Calculated properties

Calculations on the reaction MoH2Cp2(g) + 2 SiH3N(CH3)2(g) → MoSi2(s) + 2 CpH(g) + 2 CH3NCH2(g) + 4 H2(g) with ωB97M(2) with measured sublimation enthalpies and rev-vdW-DF2's formation energy of the solid (remark: the same calculation in ωB97M-V missed its lab check) yield a heat of reaction at 298 K (ΔH) of 1.32 eV.
Calculations on Ru substituting for Cu at the Σ5 (310)[001] symmetric tilt grain boundary in θ-CuAl2 (1.1 solutes per nm² of boundary) with r2SCAN meta-GGA (remark: may include another fault beside the boundary; the solute's site lies off the boundary plane) yield a nearest-neighbor Ru-Al distance (shortest) of 2.39 angstrom, a nearest-neighbor Ru-Cu distance (shortest) of 2.44 angstrom, a Bader charge of the Ru solute of -4.24 e and an expansion normal to the boundary relative to the clean boundary of 0.02 angstrom.
Calculations on an In atom (bonded to 6 O; 3.54 Å from the defect) (the lower in coupling of 2 such) at an O vacancy with one H 2.1 Å away (charge -1; as H on metal; the missing O was bonded to 1 In and 3 Zn; the metals nearest to the vacant site are Zn at 1.6 Å, Zn at 1.9 Å, In at 2.0 Å, Zn at 2.7 Å and Zn at 3.3 Å) in In-Ga-Zn oxide (amorphous, 3:1:1 metal atomic ratio) with HSE06 on r²SCAN geometries (remark: such values missed their lab check, which had only other elements; a learned potential made the glass; it may ionize in a larger cell; metals trap two of the electrons, and in HSE06 such forms are almost never as stable as charge +1) yield a ¹¹⁵In quadrupolar coupling constant C_Q of 166 MHz.
With r2SCAN meta-GGA, we obtain for an O vacancy near the interface of Al2O3 on In-terminated InP(001) (0.1 Å into the amorphous Al2O3 from interface 1, the upper cation-terminated (001) face of InP against Al2O3, at a site bonded to 1 Al + 2 In) (remark: one site in one model; includes a wider rearrangement of the stack; not converged with the cell's size; a charge may be bound only by the small cell; the same calculation in HSE06 missed its lab check) a defect effective U parameter centered on charge state 0 of 1.45 eV.